(115)-oriented PaZrCo surface (space group No. 70), NSP calculation | DFT-r2SCAN | work function: 3.66 eV
(110)-oriented La₃TiO surface (space group No. 221) | r²SCAN+rVV10 | work function: 2.68 eV
Zr3TiN4 (space group R-3m), (01-15) surface | DFT-r2SCAN | work function: 2.72 eV
(110)-oriented antiperovskite Y₃InC surface | DFT-r2SCAN | work function: 2.27 eV
CsCl-type LaIn (space group Pm-3m), (211) surface | DFT-r2SCAN | work function: 2.99 eV
(102)-oriented MnNiAl₂ surface (space group No. 123) | DFT-r2SCAN | work function: 4.72 eV
Nb4NiGa (space group P4/mcc), (102) surface, no spin | DFT-r2SCAN | work function: 3.95 eV
Ti2Ta3Mo4 (space group I4/mmm), (110) surface | DFT (LDA) | work function: 4.88 eV
(201̄)-oriented Pd₁₆B₃ surface (space group No. 15) | DFT-r2SCAN | work function: 4.63 eV
(211)-oriented PaHfTc₂ surface (space group No. 225) | r²SCAN+rVV10 | work function: 3.54 eV
(131)-oriented Sc₃Te surface (space group No. 63) | DFT-PBEsol | work function: 3.35 eV
(100)-oriented Sc₆Co₅ surface (space group No. 71) | DFT-r2SCAN | work function: 3.94 eV
(201)-oriented TiNiSi-type LaPdSn surface | r²SCAN+rVV10 | work function: 3.28 eV
(001)-oriented TbNiGe₂ surface (space group No. 63), NSP calculation | DFT-r2SCAN | work function: 4.12 eV
Tb3NiSi2 (space group Pnma), (101) surface | DFT-r2SCAN | work function: 2.97 eV
(102)-oriented YPd₂Si₂ surface (space group No. 139) | r²SCAN+rVV10 | work function: 4.00 eV
(201̄)-oriented Co₂PtNb₄Se₁₂ surface (space group No. 12), NSP calculation | r²SCAN+rVV10 | work function: 5.34 eV
La2AgN (space group Cmcm), (150) surface | DFT-r2SCAN | work function: 2.55 eV
YPt2Si (space group Pnma), (101) surface | DFT-r2SCAN | work function: 3.05 eV
(100)-oriented Ho₅Tl₂Ga surface (space group No. 140) | DFT-r2SCAN | work function: 3.68 eV
(112̄2)-oriented Pd₂BiTe surface (space group No. 187) | DFT-r2SCAN | work function: 4.42 eV
(100)-oriented CaMgPb surface (space group No. 62) | DFT-r2SCAN | work function: 2.25 eV
(203)-oriented CaZr₂N₃ surface (space group No. 62) | DFT-r2SCAN | work function: 1.92 eV
(101̄0)-oriented Ni₂Ta₉S₆ surface (space group No. 189), NSP calculation | DFT-r2SCAN | work function: 4.21 eV